Task: estimate the LDA result for Ba2BiSbO2Te3 (Cm).
Answer: harmonic mean of the directional hole effective masses 0.290 m₀

Q: What does LDA give for Sc9Ni2Pd (Immm) (remark: doubtful: it includes the strain energy of another functional's geometry)?
A: The mixing energy relative to Sc3Ni and Sc3Pd in the Immm structure is 4.782 meV/atom.

Task: estimate the r²SCAN result for Li2HgSnSSe3 (Cm).
Answer: harmonic mean of the directional hole effective masses 0.455 m₀, shear modulus (VRH average) 14.83 GPa, Young's modulus (Voigt–Reuss–Hill average) 39.12 GPa, Voigt-Reuss-Hill Poisson ratio ν_VRH 0.319 and v_L (polycrystal) 3.361 km/s

Q: What does rVV10 give for BaGaAlSe4 (P4/nbm) (remark: without LO-TO splitting)?
A: The highest-frequency Γ mode without LO–TO splitting is 368 cm-1.

Task: estimate the r²SCAN result for HgGa2Se2 (R-3m).
Answer: minimum optical phonon frequency ω_min at the Γ point (imaginary modes negative) 13.35 cm-1, mean electronic dielectric constant ε_∞ 6.853 and isotropically averaged refractive index n(λ → ∞) 2.618

Q: What does r2SCAN+rVV10 give for GaGe2SbSe5 (P3m1) (in the ScGe2SbSe5 lattice) (remark: without LO-TO splitting)?
A: The highest-frequency Γ mode without LO–TO splitting is 244 cm-1.

Task: estimate the PBEsol result for Al3Au2Zn (P4/mmm) (remark: without LO-TO splitting).
Answer: highest-frequency Γ mode without LO–TO splitting 347 cm-1

Q: What does r2SCAN+rVV10 give for Sr3Fe2PbO9 (P-3m1)?
A: The calculated electronic band gap is 0.0 eV.

Task: estimate the v2-sregTM result for TaVTi4Ga2 (I4/mmm) ((001) plane strained biaxially by +2%, remaining dimensions unchanged).
Answer: magnetization M 0.3 μ_B/atom

Q: What does r2SCAN+D3(BJ)-ATM give for Ba4SbCl5 (Immm)?
A: The formation energy per atom is -2.5 eV atom⁻¹.

Q: What does r2SCAN+SOC give for VMo3N4 (P-6m2) (+3.6% shear strain between [0001] and [1-100])?
A: The calculated electronic band gap is 0.0 eV.

Task: estimate the r2SCAN+D3(BJ)-ATM result for BaSrLa2Au8 (Immm).
Answer: formation energy per atom -0.8 eV atom⁻¹

Task: estimate the PBEsol result for TaVMoRu (F-43m).
Answer: bulk elastic modulus 261 GPa

Task: estimate the r²SCAN result for Ba2Bi2O5 (Ima2) (remark: without LO-TO splitting).
Answer: highest-frequency Γ mode without LO–TO splitting 588 cm-1

Q: What does HSE06 give for Cs5ClI4 (Immm)?
A: The formation energy per atom is -1.8 eV atom⁻¹.

Q: What does rVV10 give for Hf2ZrS4Te2 (P3m1) (at 1 GPa)?
A: The minimum optical phonon frequency ω_min at the Γ point (imaginary modes negative) is 21.30 cm-1.

Q: What does rigid-ion Morse (force field) give for Sr2GeO4 (strontium orthogermanate) (Ama2) ((010) plane strained biaxially by -1%)?
A: The volume per atom is 16 Å³/atom.

Q: What does PBEsol give for K2Li2ZrSe4 (C222)?
A: The static relative permittivity is 12.

Task: estimate the MACE-MPA-0 (machine-learned potential) result for RbNaMgO2 (C2/c) ((001) plane strained biaxially by +3%, remaining dimensions unchanged).
Answer: strain energy E_s 9.309 meV/atom and mean in-plane normal stress in the tension-positive convention 2.702 GPa

Task: estimate the r²SCAN result for TaSi2 (tantalum disilicide) (P4/nmm) (in the TaGe2 lattice).
Answer: average distance from each atom to its closest neighbor 2.637 Å and average first-shell bond length around the Si site 2.725 Å

Q: What does SevenNet-0 (machine-learned potential) give for Mn2Ge (P6_3/mmc) ((0001) plane strained biaxially by +0.5%)?
A: The volume per atom is 13 Å³/atom.

Q: What does MS2 give for ZrNbC2 (R-3m)?
A: The density of states within about 0.2 eV of the Fermi energy is 0.310 states/eV per atom and the avg. Fermi velocity v_F is 6.556 10⁵ m/s.

Task: estimate the HSE06 result for BaCaCu4Si4 (Cmmm).
Answer: calculated electronic band gap 0.0 eV

Task: estimate the r2SCAN+rVV10+SOC result for Mg3Sc4Ta (P4/mmm).
Answer: formation energy per atom 0.0 eV atom⁻¹

Task: estimate the LDA result for SnGe3Si8 (P3m1) (remark: doubtful: it includes the strain energy of another functional's geometry).
Answer: formation energy per atom 0.1 eV atom⁻¹

Task: estimate the PBEsol result for ScTiO (P4/nmm).
Answer: volume per atom 13 Å³/atom

When InN (F-43m) is measured, the band gap is 0.61 eV (zincblende, direct).
Q: What does HSE06 give for zinc-blende indium mononitride?
A: The calculated electronic band gap is 0.5 eV.

Q: What does PET-OMat-S (machine-learned potential) give for AgSiSb (R3m)?
A: The shear modulus (VRH average) is 17.08 GPa, the Young's modulus (Voigt–Reuss–Hill average) is 45.13 GPa, the C11 is 65.48 GPa, the C12 is 16.80 GPa, the C13 is 19.88 GPa and the C33 is 165.7 GPa.

Task: estimate the PET-OMat-S (machine-learned potential) result for BeCu2PbTe4 (I-4).
Answer: volume per atom 28 Å³/atom

Task: estimate the r²SCAN result for CaCdVO4 (Cm).
Answer: volumetric mass density 4.655 g/cm³, average distance from each atom to its closest neighbor 1.995 Å, lattice parameter a 12.15 Å, unit-cell edge length b 3.222 Å, c-axis length 5.327 Å and angle between the a and c axes of the conventional cell 113.8 degrees

Task: estimate the r²SCAN result for ZrAuZn2 (P4/mmm).
Answer: volumetric mass density 10.08 g/cm³, average distance from each atom to its closest neighbor 2.879 Å, lattice parameter a 4.071 Å, c-axis length 4.163 Å and mean Zn-site bond distance (CN = 12) 2.901 Å

Task: estimate the r²SCAN result for Ga2PSb (R3m) (ε_[0001] = -1.2%, uniaxial).
Answer: volume per atom 24 Å³/atom